{"compound": "a-GaZnO (Ga:Zn = 1:5)", "system": "O atom (neighbours Ga at 1.89 Å (which has 4 O), Zn at 1.97 Å (3 O), Zn at 2.06 Å (4 O), Zn at 2.28 Å (5 O); 2.22 Å from the defect) at an O vacancy (charge +2; the missing O was bonded to 4 Zn; nearest metals Zn at 2.1 Å, Zn at 2.4 Å, Zn at 2.6 Å, Zn at 3.0 Å and Ga at 3.2 Å), spectral broadening 1 eV, measured ZnO peak used as the energy calibration standard", "method": "LAK with a full core hole on r2SCAN geometries", "remark": "such values missed their lab check; a learned potential made the glass; includes a lasting rearrangement of the glass", "5th peak energy in O K-XANES (of 5 peaks) [eV]": 545.3}